Cu5 Ni2 Rh1 in No. 55
functional: r2SCAN
V/N: 11.5 Å^3/atom

C2 Fe5 Mn5 Si2 in No. 63, 57Fe Mössbauer spectrum
functional: r2SCAN
⟨δ⟩ relative to α-Fe: 0.13 mm/s

Al1 Ga2 La1 in No. 63
functional: r2SCAN
size of the Ga NMR quadrupolar coupling C_Q: 6.81 MHz
max. NQR freq. (Ga): 3.48 MHz
Al-site V_zz: -0.25 ×10²¹ V/m²
EFG asymmetry parameter η at the Al site: 0.93
size of the Al NMR quadrupolar coupling C_Q: 0.888 MHz
max. NQR freq. (Al): 0.238 MHz

As1 Cs1 Eu1 S3 in No. 14
functional: r2SCAN+U
average spin moment m_s per Eu site including the moments it induces: 6.97 μB

Cs1 F4 Fe1 in No. 51
functional: r2SCAN+U
shear modulus of elasticity: 27.0 GPa
tensile modulus: 68.3 GPa
lateral contraction ratio ν: 0.27
crystal density: 4.38 g/cm³
bulk modulus B: 46.3 GPa
universal anisotropy index A^U: 1.2

TiNb14Cr in Cmmm
functional: r2SCAN
titanium 3d occupation number per atom: 2.8
titanium 3d band centre (filled states only, Fermi level at zero): -1.34 eV
niobium 4d occupation number per atom: 4.3
niobium 4d band centre (filled states only, Fermi level at zero): -1.69 eV
chromium 3d occupation number per atom: 4.9
chromium 3d band centre (filled states only, Fermi level at zero): -2.01 eV

Cu3(PO4)2 in P-3m1
functional: r2SCAN shifted to the HSE06 gap
direct optical absorption onset E_onset at 1 μm⁻¹: 3.93 eV
calculated energy difference ΔE (absorption onset minus band gap): 0.53 eV
direct optical absorption onset E_onset at 10 μm⁻¹: 3.95 eV
α_dir(589 nm): 0.00 per μm
ideal solar cell efficiency for a 0.5 μm thick absorber with direct absorption only: 0.1 %

Bi4 Li2 Mg2 Sr3 in No. 164
functional: r2SCAN+rVV10
bismuth 6s occupation number per atom: 1.8
mean energy of the filled bismuth 6s states measured from the valence band edge: -10.36 eV
bismuth 6p occupation number per atom: 4.9
mean energy of the filled bismuth 6p states measured from the valence band edge: -1.75 eV